Calculated properties

amorphous indium zinc oxide with an atomic In:Zn ratio of 5:1, In atom (bonded to 5 O; 3.92 Å from the defect) at interstitial H (charge -1; as H on metal; nearest metals In at 1.8 Å, In at 1.9 Å, In at 2.1 Å, Zn at 3.1 Å and In at 3.4 Å) | LAK on r2SCAN geometries (remark: such values missed their lab check, which had only other elements; a learned potential made the glass; the structure isn't a minimum in HSE06; usually not the lowest form at this charge) | ¹¹⁵In C_Q: -283 MHz
amorphous indium zinc oxide with an atomic In:Zn ratio of 2:1, In atom (bonded to 5 O; 3.33 Å from the defect) at interstitial H (charge +1; as a hydroxyl; nearest metals Zn at 2.4 Å, In at 2.6 Å, In at 2.7 Å, In at 2.7 Å and Zn at 3.0 Å) | r2SCAN meta-GGA (remark: such values missed their lab check, which had only other elements; a learned potential made the glass; includes a lasting rearrangement of the glass) | ¹¹⁵In C_Q: -207 MHz | quadrupolar asymmetry parameter ηQ: 0.74
amorphous indium gallium oxide with an atomic In:Ga ratio of 3:1, In atom (bonded to 6 O at 2.12 to 2.19 Å), defect-free, melt-quenched sample 8 | HSE06 on r2SCAN geometries (remark: such values missed their lab check, which had only other elements; a learned potential made the glass; the sign means little, as η is near 1) | ¹¹⁵In C_Q: 90 MHz
amorphous In-Ga-Zn oxide (In:Ga:Zn = 3:2:1), In atom (bonded to 6 O at 2.08 to 2.28 Å), defect-free, quenched sample 8 | r2SCAN meta-GGA (remark: such values missed their lab check, which had only other elements; a learned potential made the glass) | ¹¹⁵In C_Q: 199 MHz | quadrupolar asymmetry parameter ηQ: 0.48
amorphous In2O3, In atom (bonded to 6 O; 3.85 Å from the defect) at an O vacancy with one H 2.1 Å away (charge -1; as H on metal; the missing O was bonded to 3 In; the metals nearest to the vacant site are In at 1.6 Å, In at 1.8 Å, In at 2.1 Å, In at 3.6 Å and In at 3.8 Å) | LAK on r2SCAN geometries (remark: such values missed their lab check, which had only other elements; a learned potential made the glass; it may ionize in a larger cell; metals trap two of the electrons, and in HSE06 such forms are almost never as stable as charge +1) | ¹¹⁵In C_Q: -137 MHz
In-Ga-Zn oxide (amorphous, 4:1:1 metal atomic ratio), In atom (with a share of the trapped electrons; neighbours O at 2.15, 2.18, 2.24, 2.27 and 2.30 Å; nearest metal In at 2.86 Å; 3.89 Å from the defect) at interstitial H (charge -1; as a hydroxyl; nearest metals Zn at 2.4 Å, In at 2.6 Å, In at 2.7 Å, In at 3.0 Å and In at 3.3 Å) | r2SCAN meta-GGA (remark: such values missed their lab check, which had only other elements; a learned potential made the glass; metals trap two of the electrons, and in HSE06 such forms are almost never as stable as charge +1; includes a lasting rearrangement of the glass; the sign means little, as η is near 1) | ¹¹⁵In C_Q: 64 MHz | quadrupolar asymmetry parameter ηQ: 0.80
amorphous In-Ga-Zn oxide (In:Ga:Zn = 2:1:2), In atom (bonded to 5 O; 3.30 Å from the defect) at an O vacancy holding one H (charge +1; as H on metal; the missing O was bonded to 1 In, 1 Ga and 1 Zn; nearest metals Ga at 1.7 Å, In at 2.3 Å, Zn at 2.4 Å, In at 3.3 Å and Zn at 3.3 Å) | r2SCAN meta-GGA (remark: such values missed their lab check, which had only other elements; a learned potential made the glass) | ¹¹⁵In C_Q: -126 MHz | quadrupolar asymmetry parameter ηQ: 0.75
In-Ga-Zn oxide (amorphous, 10:1:1 metal atomic ratio), In atom (bonded to 4 O and 1 H; to 5 O without the defect; 1.99 Å from the defect) at an O vacancy with one H 2.6 Å away (charge -1; as H on metal; the missing O was bonded to 3 In; the metals nearest to the vacant site are In at 1.9 Å, In at 2.2 Å, In at 2.3 Å, In at 2.9 Å and Zn at 3.2 Å) | LAK on r2SCAN geometries (remark: such values missed their lab check, which had only other elements; a learned potential made the glass; it may ionize in a larger cell; metals trap two of the electrons, and in HSE06 such forms are almost never as stable as charge +1) | ¹¹⁵In C_Q: 117 MHz
amorphous indium gallium oxide with an atomic In:Ga ratio of 1:1, In atom (bonded to 6 O; to 5 O without the defect; 3.65 Å from the defect) at an O vacancy with one H 2.1 Å away (charge -1; as H on metal; the missing O was bonded to 3 Ga; the metals nearest to the vacant site are Ga at 1.7 Å, In at 1.7 Å, Ga at 2.7 Å, Ga at 3.3 Å and Ga at 3.4 Å) | HSE06 on r2SCAN geometries (remark: such values missed their lab check, which had only other elements; a learned potential made the glass; metals trap two of the electrons, and in HSE06 such forms are almost never as stable as charge +1; includes a lasting rearrangement of the glass) | ¹¹⁵In C_Q: 163 MHz
InGaZnO₄ (amorphous, quench rate = 3 K/ps), In atom (bonded to 6 O; to 7 O without the defect; 2.60 Å from the defect) at interstitial H (charge +1; as a hydroxyl; nearest metals In at 2.6 Å, In at 2.6 Å, In at 2.6 Å, Zn at 2.7 Å and Zn at 3.0 Å) | LAK on r2SCAN geometries (remark: such values missed their lab check, which had only other elements; a learned potential made the glass) | ¹¹⁵In C_Q: -151 MHz
In-Ga-Zn oxide (amorphous, 5:1:6 metal atomic ratio), In atom (bonded to 5 O at 2.09 to 2.18 Å), defect-free, melt-quenched sample 5 | HSE06 on r2SCAN geometries (remark: such values missed their lab check, which had only other elements; a learned potential made the glass) | ¹¹⁵In C_Q: 193 MHz
amorphous In-Ga oxide (In:Ga = 2:1), In atom (bonded to 6 O; to 7 O without the defect; 2.50 Å from the defect) at interstitial H (charge -1; as a hydroxyl; nearest metals In at 2.4 Å, In at 2.5 Å, In at 2.5 Å, In at 2.6 Å and Ga at 3.0 Å) | HSE06 on r2SCAN geometries (remark: such values missed their lab check, which had only other elements; a learned potential made the glass; metals trap two of the electrons, and in HSE06 such forms are almost never as stable as charge +1; includes a lasting rearrangement of the glass) | ¹¹⁵In C_Q: 171 MHz
amorphous In-Ga-Zn oxide (In:Ga:Zn = 4:2:3), In atom (bonded to 5 O; 3.79 Å from the defect) at an O vacancy holding one H (charge -1; as H on metal; the missing O was bonded to 2 In and 1 Ga; nearest metals In at 1.8 Å, In at 1.8 Å, Ga at 2.1 Å, In at 3.1 Å and Ga at 3.2 Å) | r2SCAN meta-GGA (remark: such values missed their lab check, which had only other elements; a learned potential made the glass; it may ionize in a larger cell; metals trap two of the electrons, and in HSE06 such forms are almost never as stable as charge +1) | ¹¹⁵In C_Q: -286 MHz | quadrupolar asymmetry parameter ηQ: 0.38
amorphous In-Zn oxide (In:Zn = 1:2), In atom (bonded to 6 O; 2.86 Å from the defect) at interstitial H (charge -1; as H on metal; nearest metals In at 1.8 Å, Zn at 1.9 Å, Zn at 2.1 Å, In at 2.9 Å and In at 2.9 Å) | LAK on r2SCAN geometries (remark: such values missed their lab check, which had only other elements; a learned potential made the glass; usually not the lowest form at this charge) | ¹¹⁵In C_Q: -140 MHz
In-Ga-Zn oxide (amorphous, 5:1:3 metal atomic ratio), In atom (bonded to 5 O at 2.09 to 2.18 Å), defect-free, melt-quenched sample 5 | r2SCAN meta-GGA (remark: such values missed their lab check, which had only other elements; a learned potential made the glass) | ¹¹⁵In C_Q: 242 MHz | quadrupolar asymmetry parameter ηQ: 0.58
amorphous indium gallium oxide with an atomic In:Ga ratio of 1:5, In atom (bonded to 6 O; 3.65 Å from the defect) at an O vacancy (charge 0; the missing O was bonded to 3 Ga; nearest metals Ga at 1.5 Å, Ga at 1.8 Å, Ga at 2.4 Å, Ga at 2.9 Å and In at 3.6 Å) | r2SCAN meta-GGA (remark: such values missed their lab check, which had only other elements; a learned potential made the glass) | ¹¹⁵In C_Q: -124 MHz | quadrupolar asymmetry parameter ηQ: 0.62